Simulation summary

1. Si-C cleavage by OH⁻(aq) in SiF$_{3}$-CH$_{2}$CH$_{2}$SiH$_{3}$ (cluster model for SiC or SiCO), with 3 extra explicit water molecules and 1 M etchant, via an associative route: DLPNO-CCSD(T)/CBS//B3LYP-D4 plus ωB97M-V/SMD solvation (remark: this method missed its lab check) G$_{rel}$ of the reactant complex (RC) at 25 °C, with the infinitely separated reactants set to zero 34.9 kJ/mol, relative Gibbs energy of the intermediate adduct (25 °C, separated reactants taken as zero) -47.4 kJ/mol, ΔG(TS2) relative to separated reactants at 25 °C, Si–O forms, Si–C breaks and H transfers 103.0 kJ/mol, Gibbs free energy of the product complex relative to the separated reactants at 25 °C -153.8 kJ/mol
2. ruthenium aluminide (RuAl) in Pm$\bar{3}$m, substitutional Cd impurity at the Ru site ($\mathrm{Cd_{Ru}}$): optB86b-vdW on r2SCAN geometries (remark: not checked against measurements) heat of solution of cadmium (references: bulk Cd and bulk Ru) 1.01 eV
3. scandium substituting for a single rhodium atom 0.8 Å beneath the silicon-terminated (011) surface of RhSi in the MnP structure, Sc relaxes to an off-site position, axes chosen so that b < a < c: BEEF-vdW on rescaled rev-vdW-DF2 geometries (remark: the same calculation in rev-vdW-DF2 missed its lab check on pure metals) substitution energy of Sc for Rh relative to bulk Sc and bulk Rh 0.76 eV, segregation energy relative to the equivalent site 3.3 Å below the surface (negative if this site is favored) -0.12 eV
4. titanium nitride (TiN) in Fm$\bar{3}$m, vacancy-assisted Ni migration, Ti-site substitutional–vacancy pair, vacancy also on the Ti site: RPBE on r2SCAN geometries (remark: not checked against measurements; activation energies built on it missed their lab check) highest transition-state energy among the impurity hops, referenced to the ground-state impurity–vacancy complex 0.02 eV
5. amorphous indium gallium zinc oxide with an atomic ratio of In:Ga:Zn = 1:1:4, O atom (bonded to 1 In and 3 Zn; 3.97 Å from the defect) at interstitial H (charge -1; as a hydroxyl; nearest metals Zn at 2.5 Å, Zn at 2.5 Å, Zn at 2.5 Å, Zn at 2.8 Å and Ga at 3.2 Å): DFT (r2SCAN) (remark: not checked against measurements; a learned potential made the glass; it may ionize in a larger cell; metals trap two of the electrons, and in HSE06 such forms are almost never as stable as charge +1; without the cell's charged background, about 0.2 eV higher per unit of positive charge; with the core hole its sign may differ) initial-state O 1s binding energy relative to the average for oxygen in the defect-free film 0.37 eV, O 1s BE shift (initial state only, same atom, defective minus pristine) 0.32 eV
6. SiO$_{2}$(101) (α-cristobalite, single SiOH: 4.9 nm⁻²), N atom (in C4H13N2O3Si; bonded to 2 C and Si; accepting an H bond from O) of the adsorbed product of the step O-SiH(NMe2)2* + O3 → O-Si(NMe2)2(OOOH)* (earlier: SiH(NMe2)3 binds at O-H and loses NMe2 as HNMe2), coverage = 0.61/nm2: PBEsol ΔSCF on r2SCAN+rVV10 geometries (remark: its lab check passed, but had no case like this; the product may have lower forms) binding energy E$_{b}$ of the nitrogen 1s level with respect to the vacuum level of the surface without adsorbates (calibrated to one measured line) 404.75 eV
7. N$_{2}$ on GaN(0001) with the top Ga atoms 75% OH- and 25% H$_{2}$O-covered, undissociated, 0.95 molecules/nm²: HSE06-D3//r2SCAN+rVV10 (remark: not checked against measurements; the slab has an unscreened polarization field; the surface is metastable, as it has a lower form) adsorbate binding energy E$_{b}$ (more negative = stronger binding) -0.13 eV
8. surface reaction N$_{2}$H$_{4}$(ads) → 2 NH$_{2}$(ads) on Ir(111) with 3.1 preadsorbed acetylacetonate ligands per nm², 1.61 nm² cell, acac: acetylacetonate: harmonic transition-state theory on r2SCAN+rVV10//rev-vdW-DF2 (remark: the same calculation in rev-vdW-DF2 missed its lab check on clean surfaces' barriers; the layer has a lower arrangement that the search missed; the search may have missed a lower arrangement of the layer; any barrier to entering the layer is left out) log₁₀ of the reaction probability per gas-surface collision at 300 °C, without blocking by the layer 0.0
9. TaN in P-62m, Ar migration by the interstitial mechanism, on the way Ar takes a site of N and pushes that atom out, in the slowest direction, within the (001) plane: r2SCAN+rVV10 + harmonic transition-state theory on rescaled r2SCAN geometries and vibrations (remark: not checked against measurements; the small cell strains the interstitial, raising its energy; the small cell strains the saddle, raising its energy; one saddle of the network is mostly a move of host atoms, with an assumed prefactor; a lower path may have been missed; most of the impurity would be trapped at vacancies, so a measured diffusivity would be lower) log₁₀[D(100 °C)/(m² s⁻¹)] -55.8, log₁₀[D(400 °C)/(m² s⁻¹)] -33.4, log₁₀[D(800 °C)/(m² s⁻¹)] -22.9, apparent activation energy of the diffusion coefficient at 400 °C 3.74 eV, log₁₀ of the diffusivity prefactor in m²/s at 400 °C -5.4
10. amorphous indium gallium zinc oxide with an atomic ratio of In:Ga:Zn = 5:1:6, In atom (with a share of the trapped electrons; neighbours O at 2.12, 2.24, 2.33 and 2.45 Å; nearest metal In at 2.99 Å; 2.13 Å from the defect) at an O vacancy holding one H (charge -1; as H on metal; the missing O was bonded to 4 In; nearest metals In at 1.5 Å, In at 2.1 Å, In at 2.2 Å, In at 2.5 Å and Zn at 3.7 Å): HSE06 ΔSCF on r2SCAN geometries (remark: not checked against measurements; a learned potential made the glass; it may ionize in a larger cell; metals trap two of the electrons, and in HSE06 such forms are almost never as stable as charge +1; without the cell's charged background, about 0.2 eV higher per unit of positive charge) ΔBE(In 3d) relative to the In mean in the defect-free film -0.62 eV
11. protolytic elimination of HBr from SiBr$_{3}$OH + H$_{2}$O to form SiBr$_{2}$(OH)$_{2}$ in the gas phase: CCSD(T)//ωB97X-D3(BJ) (remark: the same calculation in ωB97M-V missed its lab check on activation energies; part of the path wasn't followed, so the barrier may be higher; its basis overbinds saddles with such heavy atoms, so the barrier is probably too low) ΔH‡ (298 K, singlet path, vs. separated reactants) 60.2 kJ/mol
12. clean InN(11$\bar{2}$0) surface, reaction GaCl3(g) → GaCl2* + Cl* (dissociative adsorption; GaCl2 goes to the In atom and Cl to the N atom) at two bonded surface atoms (bare In and bare N), 1.40 nm² surface cell: r2SCAN+rVV10 (remark: other bonds change too) zero-point energy correction to the reaction energy from the separated reactants to the product 0.02 eV